Computed values

Calculations on NiGa2Se4 [P-3m1, No. 164] (gap: own) with Meep, on r2SCAN yield a mask ΔBF between two pitches of 5.8 nm and a dense-line contrast of the mask of 97.2 %.

With an index that was given by hand, we obtain for Hf2Zr2C3O [R-3m, No. 166] (gap: HSE06) (remark: with an index that was given by hand) a mask ΔBF between two pitches of 5.6 nm, a layer thickness d (OD = 3, λ = 193 nm) of 56 nm, a dense-line contrast of the mask of 97.3 %, a n (film, λ = 193 nm) of 2.08 and an extinction coefficient k of the film at 193 nm of 1.88.